{"formula": "free-standing rutile (P42/mnm) SnO2(110) slab with 4 cation layers", "case": "clean slab with optimized in-plane lattice vectors, areas as cleaved", "xc": "r²SCAN+rVV10", "remark": "not checked against measurements; the k-mesh can miss a band edge", "IP (average of both sides) [eV]": 7.89, "electron affinity χ (two-surface average) [eV]": 6.39, "computed band-gap energy (counting any surface states) [eV]": 1.5}
{"formula": "a free-standing (100) film of 6 cation layers cut from polar orthorhombic (Pca21) Hf0.5Zr0.5O2", "case": "polar axis c, Hf and Zr in alternate planes, with 1 × (O replaced by 2 Cl) on each face per 26 Å² cell", "xc": "one-shot HSE06 on r²SCAN+rVV10 orbitals and geometries", "remark": "this method missed its lab check; the k-mesh can miss a band edge", "bulk-based ionization potential (IP) of the positive polar face [eV]": 9.76, "IP (bulk VBM, P⁻ surface) [eV]": 10.07}
{"formula": "a free-standing (011) film of 8 cation layers cut from polar orthorhombic (Pca21) HfO2", "case": "polar axis c, 1×2 cell, with 1 × (O²⁻ added on the positive face and O²⁻ taken off on the negative face) per 74 Å² cell", "xc": "one-shot HSE06 on r²SCAN+rVV10 orbitals and geometries", "remark": "this method missed its lab check; the k-mesh can miss a band edge", "bulk-based ionization potential (IP) of the positive polar face [eV]": 7.18, "IP (bulk VBM, P⁻ surface) [eV]": 7.41}
{"formula": "a free-standing (101) film of 6 cation layers cut from rutile (P42/mnm) TiO2", "case": "2×1 cell, with 1 NH3 taken up on each face per 50 Å² cell", "xc": "one-shot HSE06 on r²SCAN+rVV10 orbitals and geometries", "remark": "not checked against measurements; sensitive to the arrangement of H; the k-mesh can miss a band edge", "IP (average of both sides) [eV]": 6.40}
{"formula": "antipolar o-ZrO2 (010) film (Pbca, freestanding, 6 cation layers thick)", "case": "Miller indices referred to a 10.1 × 5.3 × 5.1 Å cell, under +1.5% biaxial strain, clean surfaces", "xc": "one-shot HSE06 on r²SCAN+rVV10 orbitals and geometries", "remark": "not checked against measurements; the k-mesh can miss a band edge", "IP (average of both sides) [eV]": 8.88, "electron affinity χ (two-surface average) [eV]": 4.02, "computed band-gap energy (counting any surface states) [eV]": 4.9}
{"formula": "isolated slab of 8 cation layers cleaved from bulk α-Al2O3 (corundum, R-3c) along the (01-12) plane", "case": "indexed with a = 4.8 Å, b = 4.8 Å, c = 13.0 Å, coverage of 2 HF per 24 Å² on each surface", "xc": "r²SCAN+rVV10", "remark": "not checked against measurements; sensitive to the arrangement of H; the k-mesh can miss a band edge", "IP (average of both sides) [eV]": 9.75, "electron affinity χ (two-surface average) [eV]": 2.59, "computed band-gap energy (counting any surface states) [eV]": 7.2}
{"formula": "free-standing (01-11) film of 8 cation layers cut from hexagonal (P-3m1) La2O3", "case": "clean slab, indexed to a 3.9 × 3.9 × 6.1 Å bulk cell", "xc": "r²SCAN+rVV10", "remark": "not checked against measurements; the k-mesh can miss a band edge", "IP (average of both sides) [eV]": 5.06, "electron affinity χ (two-surface average) [eV]": 1.18, "computed band-gap energy (counting any surface states) [eV]": 3.9}
{"formula": "a free-standing (0001) film of 6 cation layers cut from α (corundum, R-3c) Ga2O3", "case": "indexed on a 5.0 × 5.0 × 13.4 Å cell, with 2 H2O taken up on each face per 22 Å² cell", "xc": "r²SCAN+rVV10", "remark": "the same calculation in HSE06 missed its lab check; some molecules are loosely bound and turn easily; sensitive to the arrangement of H; the k-mesh can miss a band edge", "ionization energy from the bulk VBM averaged over both surfaces [eV]": 7.42}